CuPt-ordered InGaP2 in R3m by PET-OMat-S+D3(BJ) (machine-learned potential) => lowest optical phonon at the zone centre (negative if imaginary) 53.34 cm⁻¹
ordered PbS0.5Se0.5 in P3m1, no. 156 by PET-MAD-S 1.6 (machine-learned potential) => lowest optical phonon at the zone centre (negative if imaginary) 39.38 cm⁻¹
Hg2ZnTe3 in C2, no. 5, under biaxial strain of -2% in the (100) plane by DFT-PBEsol => lowest optical phonon at the zone centre (negative if imaginary) 29.47 cm⁻¹
CuAsCl4 in C2/m, no. 12 by DFT (LDA) => lowest optical phonon at the zone centre (negative if imaginary) -58.42 cm⁻¹
Ga2TeSe in P3m1, +1.6% biaxial strain in the (0001) plane by MACE-MPA-0+D3(BJ) (machine-learned potential) => lowest optical phonon at the zone centre (negative if imaginary) 24.04 cm⁻¹
ZnGeN2 in R3m, no. 160 by DFT (LDA) => lowest optical phonon at the zone centre (negative if imaginary) 123.4 cm⁻¹
InPS4 in I-4, +1.5% biaxial strain in the (100) plane, other dimensions held by DFT-PBEsol => lowest optical phonon at the zone centre (negative if imaginary) 75.45 cm⁻¹, mean electronic relative permittivity 5.796, long-wavelength refractive index (mean over directions) 2.408 [experiment: unstrained InPS4 (I-4): refractive index = 2.3784 (at 577 nm, in the basal plane)]
OsPb in P213, no. 198 by DFT-PBE => lowest optical phonon at the zone centre (negative if imaginary) 31.44 cm⁻¹
Co4TaZrSi4 in C2/m, no. 12 by MACE-MPA-0 (machine-learned potential) => lowest optical phonon at the zone centre (negative if imaginary) 56.16 cm⁻¹
HfNI, freestanding sheet by DFT-PBE => lowest optical phonon at the zone centre (negative if imaginary) 59.85 cm⁻¹
hexagonal Gd2O3 in P-3m1, no. 164, uniaxial ε_[1-100] = -4.5%, ε⊥ = 0 by DFT (r2SCAN) => lowest optical phonon at the zone centre (negative if imaginary) 108.2 cm⁻¹
Nb4C3Ge in P63/mmc, no. 194 by PET-OMat-S (machine-learned potential) => lowest optical phonon at the zone centre (negative if imaginary) 58.33 cm⁻¹
NbAl2 in I4/mmm, no. 139, P = 6 GPa by DFT-PBEsol => lowest optical phonon at the zone centre (negative if imaginary) 242.1 cm⁻¹
hcp Ag in P63/mmc by EAM (force field) => lowest optical phonon at the zone centre (negative if imaginary) 64.07 cm⁻¹
TaSi3Ge4 in P-43m, no. 215 by GFN1-xTB (tight binding) => lowest optical phonon at the zone centre (negative if imaginary) 42.77 cm⁻¹
MgTiGeO5 in Amm2 by rigid-ion Morse (force field) => lowest optical phonon at the zone centre (negative if imaginary) 103.6 cm⁻¹